When N on O's site in amorphous In-Ga-Zn oxide (In:Ga:Zn = 2:1:2) (at an O site originally bonded to Zn at 1.96 Å, In at 2.10 Å, In at 2.18 Å, In at 2.33 Å, Fermi level at the conduction band minimum, against ½N2 and ½O2) is calculated with HISS (remark: a learned potential made the glass; not checked against measurements, and a related check on crystals missed; one site in one model; may include the glass's own relaxation), the defect formation energy E^f[X^q] for q = -1 is 4.08 eV.
When gaseous HF (name: hydrogen fluoride) is calculated with ωB97M-V without VV10//ωB97X-D3(BJ), the permanent dipole moment is 1.83 D.
We ran HSE06-D3(BJ)//r2SCAN+rVV10 with a ωB97M-V cluster correction on the reaction H2O(g) → OH* + H* (dissociative adsorption) at two bonded surface atoms (bare Ge and bare Ge) on otherwise H-covered Ge(110) (1.36 nm² cell) (remark: r2SCAN+rVV10 missed its lab check on barriers) and found that its ΔE‡ (from the adsorbed state) is 1.31 eV, its transition-state energy relative to the separated reactants is 0.57 eV and its backward reaction barrier is 2.03 eV.
We ran r2SCAN+rVV10 on adsorbed InCl3 on fluorinated bixbyite-phase In2O3(111) with an F density of 10.1 nm⁻² (molecularly adsorbed at 0.56 per nm²) (remark: one of several forms of this termination; a bond of the surface opens) and found that its surface deformation energy is 1.73 eV, its adsorbate strain energy (distortion/interaction analysis) is 0.99 eV, its interaction energy of the deformed adsorbate and surface is -5.19 eV, its non-local van der Waals contribution to the adsorption energy is -0.43 eV, its change in zero-point energy upon adsorption is 0.04 eV and its largest harmonic wavenumber of the adsorbed species is 377 cm⁻¹.
When the nonpolar Pbcn phase of Hf0.5Zr0.5O2 with 6.25% cation-site La and 3.12% anion-site F substitution (fully relaxed, single Hf15Zr15La2O62F2 SQS) is calculated with DFT-PBEsol (remark: not checked against measurements), the short lattice constant of the pseudocubic cell is 5.010 angstrom, the second-longest pseudocubic lattice parameter is 5.216 angstrom and the longest pseudocubic lattice constant is 5.696 angstrom.
We ran r2SCAN ΔSCF on r2SCAN+rVV10 geometries on a C atom (in C9H21HfO3; bonded to 3 H and C; one of 6 alike) of the adsorbed product of the step O-H* + Hf(OiPr)4 → O-Hf(OiPr)3* + iPrOH on α-cristobalite SiO2(101) with 4.9 single silanols per nm² (coverage 0.61 per nm²) (remark: its lab check passed, but had no case like this; the product may have lower forms) and found that its C 1s binding energy (referenced to the vacuum level of the adsorbate-free surface, calibrated to one measured line) is 290.24 eV.
When PtCu3 in #221 is calculated with r2SCAN + Boltzmann transport with electron-phonon scattering (remark: this method missed its lab check), the electron-phonon resistivity ρ_e-ph at T = 295 K is 3.15 uOhm cm and the phonon-limited electron mean free path at 295 K, calculated as ρλ divided by the phonon-limited resistivity is 28.0 nm.
We ran HSE06 (relaxed in HSE06) on self-trapped holes (peroxide, charge state +2) in amorphous In-Zn-O (In:Zn = 2:1) (on atoms within a few Å of an O site at the top of the valence band, originally bonded to Zn at 1.91 Å, Zn at 2.13 Å, In at 2.14 Å, In at 2.18 Å, Fermi level at the conduction band minimum, against the perfect film) (remark: a learned potential made the glass; not checked against measurements, and a related check on crystals missed; one site in one model; includes a lasting rearrangement of the glass) and found that its defect formation energy E^f[X^q] for q = +2 is 1.99 eV.
When monoclinic HfO2, space group P21/c, doped with bismuth (12.5% of cation sites) and containing 3.12% compensating oxygen vacancies (fully relaxed, single Hf28Bi4O62 SQS) is calculated with HSE06 on r2SCAN+rVV10 geometries (remark: not checked against measurements), the ΔE_HOMO relative to the polar Pca2_1 phase, aligned at the anions is 0.18 eV and the lowest unoccupied level relative to that of the polar Pca21 phase, aligned at the anions is 0.14 eV.
When the second transition state in the aqueous cleavage of the Si-O bond of Si(OSiH3)(OH)2-OSiH3 (a cluster model of SiO2) by water (helped by F⁻) (3 further explicit waters, etchant at 1 mol/L, associative path; at this point: H transfer) is calculated with ωB97M-V/SMD//B3LYP-D4, the WBI(Si–O_leaving) is 0.63, the central Si atomic charge (IAO) is 1.86 e and the IAO charge on the leaving O is -1.01 e.
When Cl in place of one Mo atom 5.0 Å below the Si-terminated tetragonal MoSi2(112) surface (Cl relaxes off the site) is calculated with BEEF-vdW on rescaled rev-vdW-DF2 geometries (remark: the same calculation in rev-vdW-DF2 missed its lab check on pure metals), the incorporation energy of Cl in place of Mo (Cl supplied by gaseous HCl minus ½ H2, displaced atom going to crystalline Mo) is 6.91 eV.
We ran r2SCAN on r2SCAN+rVV10 geometries on the reaction Si-O + H2O → Si-OH + H-O of one molecule with one Si-O bond in SiOCN glass (H atomic fraction 11%, model stoichiometry Si40O40N18C10H14) (single site chosen for a low-energy transition state: bond length 1.68 Å, Si under attack with 2 O and 2 C neighbors, departing O with 2 Si neighbors and a bond angle of 133°) (remark: barely checked against measurements; the glass is a bond-switching model; probably about 0.2 eV too low, to judge by coupled cluster on molecules; the attacked bond doesn't fully break) and found that its transition-state energy relative to the gas-phase molecule and pristine glass is 0.57 eV and its activation energy relative to the molecule's lowest-energy state next to the bond is 0.66 eV.
When an In atom (bonded to 6 O; 3.81 Å from the defect) at an O vacancy (charge 0; the missing O was bonded to 1 In and 3 Zn; nearest metals In at 1.3 Å, Zn at 1.7 Å, Zn at 2.4 Å, Zn at 2.6 Å and Zn at 3.5 Å) in amorphous In-Zn-O with In:Zn = 1:2 is calculated with HSE06 on r2SCAN geometries (remark: such values missed their lab check, which had only other elements; a learned potential made the glass), the ¹¹⁵In C_Q is -178 MHz.
When adsorbed Al(CH3)3 on NiAl(110) (mixed Al/Ni termination, CO precoverage 8.5 nm⁻²) (0.94 nm² of surface per periodic cell) is calculated with r2SCAN+rVV10//rev-vdW-DF2 (remark: the same calculation in rev-vdW-DF2 missed its lab check on clean surfaces; it may split as it lands), the adsorption energy E_ads (negative = bound) is -0.43 eV.
When Mo(CH2CHCH2)Cp(CO) adsorbed on Mo(111) is calculated with rev-vdW-DF2, the maximum C-C bond length within the adsorbate is 1.46 angstrom and the adsorbate C–O bond length is 1.32 angstrom.
We ran r2SCAN+rVV10//rev-vdW-DF2 on CH3C(CH2)CH3_ads → CH3C(CH2)CH2_ads + H_ads on silicon-terminated tetragonal WSi2(112) (remark: not checked against measurements) and found that its ΔE_r (each adsorbed species calculated separately) is -0.39 eV.
When the acid hydrolysis of the Si–C bond in Si(OH)2F-CH2SiH3 (a cluster model of SiC or SiCO) by H3O⁺ in aqueous solution (explicit solvation by 3 extra waters, 1 molar etchant, direct channel, not via an adduct) is calculated with PBE0-D3(BJ)/SMD//B3LYP-D4 (remark: this method missed its lab check; the change with temperature is unreliable; probably too high, as the hydronium must stay beside the bond), the log10 of the Eyring rate constant per bond (s⁻¹) at 80 °C and 1 M etchant is -13.6 and the log10 of the Eyring rate constant per bond (s⁻¹) at 160 °C and 1 M etchant is -10.4.
When the gas-phase reaction of P(NH2) with a free electron to produce P and the NH2⁻ anion is calculated with CCSD(T)//ωB97X-D3(BJ) (remark: not checked against measurements; a ground state's spin is unsure), the thermochemical onset at 0 K is 2.27 eV.
When the reaction Ni(CH2CHCH2)2* → Ni(CH2CHCH2)* + CH2CHCH2* on Ni/Si-terminated NiSi(111) is calculated with RPBE//rev-vdW-DF2 (remark: this method puts whole depositions too far uphill), the ΔE_r (each adsorbed species calculated separately) is -1.55 eV.
When tantalum(III) nitride in #187 (WC-type, uniaxial strain perpendicular to (11-20), lateral lattice parameters fixed) is calculated with DFT-r2SCAN, the dilatation at 18% applied strain in tension is 18.0 %, the dilatation at 21% applied strain in tension is 21.0 %, the dilatation at 24% applied strain in tension is 24.0 %, the dilatation at 27% applied strain in tension is 27.0 %, the dilatation at 30% applied strain in tension is 30.0 % and the dilatation at 33% applied strain in tension is 33.0 %.
We ran harmonic transition-state theory on optB88-vdW//rev-vdW-DF2 on Mo(NH3)(CO)4* → Mo(NH3)(CO)3* + CO* on the Mo/N-terminated β-Mo2N(001) surface (remark: the same calculation in rev-vdW-DF2 missed its lab check on barriers; only an estimate, as no saddle converged) and found that its lg(k_fwd/s⁻¹) at 200 °C is 8.5, its lg(k_fwd/s⁻¹) at 300 °C is 9.1, its lg(k_fwd/s⁻¹) at 400 °C is 9.6 and its log10 of the reverse rate constant in s⁻¹ at 300 °C, per site at unit coverages is 8.2.
We ran DFT-r2SCAN on an O atom (bonded to 4 Zn; 3.02 Å from the defect) at interstitial H (charge +1; as a hydroxyl; nearest metals Zn at 2.4 Å, Zn at 2.4 Å, Zn at 2.5 Å, Ga at 2.6 Å and Ga at 2.7 Å) in amorphous Ga-Zn-O with Ga:Zn = 1:1 (remark: such values missed their lab check; a learned potential made the glass; includes a lasting rearrangement of the glass) and found that its electric quadrupole coupling constant C_Q of the O-17 nucleus is -0.93 MHz and its electric field gradient asymmetry parameter is 0.79.
We ran HISS on an undercoordinated C atom substituting for Si in the topmost layer and bonded only to three C near the boundary between SiO2 and the polar faces of 4H-SiC (model 4) (0.9 Å into the 4H-SiC from interface 1, the Si face, (0001), of 4H-SiC against SiO2, total charge +1, reaction: C-H + H on an anion → bare C + H2) (remark: one path at one site in one model; the reactants have a lower arrangement; the same calculation in HSE06 missed its lab check) and found that its E_a (forward) is 2.24 eV and its reaction energy, ΔE is 1.19 eV.
We ran r2SCAN+rVV10 on NO adsorbed on fluorinated rutile TiO2(110), with 5.2 terminal F and 5.2 bridging F per nm² (coverage 0.87 per nm², intact) (remark: the gap nearly closes, so it's sensitive to the cell and method; the surface is metastable, as it has a lower form) and found that its net atoms-in-molecules (Bader) charge on the adsorbate is 0.32 e, its vacuum level shift ΔE_vac due to adsorption is -1.03 eV and its magnitude of the net Hirshfeld spin moment on the adsorbate is 0.65 μ_B.
When one HCl molecule in organosilicate glass (SiCOH) with CH3/Si = 1/3 (Si30C10O55H30 model) (bottleneck geometry for a single cell: centre to nearest atom of the empty glass 1.07 Å, ring composition 13 Si and 13 O, shortest guest–glass separation H···O 1.76 Å) is calculated with r2SCAN+rVV10 (remark: the glass is a bond-switching model; one of the path's saddles is unconfirmed, so the barrier may be too low; the top is approximate, as no saddle converged), the jump distance is 2.9 angstrom, the largest shift in position of a glass atom from before to after the hop is 1.9 angstrom, the energy barrier for that single jump from its higher-energy side at coarser settings is 0.01 eV and the barrier height of that single hop above the lower of its two minima, at coarser numerical settings is 0.54 eV.
We ran RPBE//rev-vdW-DF2 on the reaction SiN(CH3)2* → N(CH3)2* + Si* on Si-terminated C49-TiSi2(021) (axes a < c < b) and found that its intrinsic activation energy of the surface step, from the adsorbed reactant is 0.84 eV.
We ran ωB97X-D3(BJ) on gaseous CH3SiH2CH2SiH2Cl and found that its total dipole moment is 1.85 D.
When LiPt2 in Fd-3m (r2SCAN structure) is calculated with PBEsol + Boltzmann transport with a constant mean free path (remark: not checked against measurements), the transverse orbital magnetoresistance Δρ/ρ at Bλ = 100 T nm (averaged over three axes) is 1.4 %, the transverse orbital magnetoresistance Δρ/ρ at Bλ = 1000 T nm (averaged over three axes) is 37 %, the orbital LMR at B × MFP = 100 T nm (mean of three axes) is 0.65 % and the orbital LMR at B × MFP = 1000 T nm (mean of three axes) is 14 %.
We ran HISS on an N dangling bond bonded to two Si, close to the interface of Si2N2O on (001) Si (4.6 Å deep in a-Si2N2O, measured from interface 1) (remark: one site in one model; shallow levels aren't counted) and found that its single stable charge state over the full range of E_F in the Si gap is -1 e.
We ran LAK on r2SCAN geometries on an In atom (neighbours O at 2.08, 2.10, 2.11, 2.16, 2.29 and 2.58 Å; nearest metal Zn at 2.92 Å; 4.84 Å from the defect) at an O vacancy (charge +1; the missing O was bonded to 3 In; nearest metals In at 1.9 Å, In at 2.1 Å, In at 2.7 Å, Zn at 3.2 Å and In at 3.6 Å) in In-Ga-Zn oxide (amorphous, 3:1:1 metal atomic ratio) (remark: a learned potential made the glass; this form is never the stable one in HSE06) and found that its integrated s spin density within the atom's PAW sphere is 0.001 electrons, its p-orbital spin population in the atom's PAW sphere is 0.002 electrons and its atomic d spin population ρ_d within the PAW radius is 0.001 electrons.
We ran transition-state theory on CCSD(T)//PBE0-D3(BJ) on the gas-phase reaction B(OiPr)3 → B(OH)(OiPr)2 + propene (remark: not checked against measurements) and found that its log10(k∞/s⁻¹) at 200 °C is -15.7, its log10(k∞/s⁻¹) at 300 °C is -10.5 and its log10(k∞/s⁻¹) at 400 °C is -6.8.
We ran transition-state theory on rev-vdW-DF2//r2SCAN+rVV10 on the reaction Si-H* + MoO2Cl2 → Si-MoO2Cl* + HCl (ligand exchange on a hydrogen-ended surface) on Si(100)-(2×1), with one H on each dimer atom (1.18 nm² cell) (remark: not checked against measurements) and found that its log₁₀ of the rate of crossing the barrier from the gas, per free site, in s⁻¹, at p = 1 Torr and T = 100 °C is -10.6, its log₁₀ of the rate of crossing the barrier from the gas, per free site, in s⁻¹, at p = 1 Torr and T = 200 °C is -8.1, its log₁₀ of the rate of crossing the barrier from the gas, per free site, in s⁻¹, at p = 1 Torr and T = 300 °C is -6.5, its log₁₀ of the rate of crossing the barrier from the gas, per free site, in s⁻¹, at p = 1 Torr and T = 400 °C is -5.3, its log k (base 10, s⁻¹) referenced to the adsorbed state, T = 100 °C is -3.2 and its log k (base 10, s⁻¹) referenced to the adsorbed state, T = 200 °C is 0.2.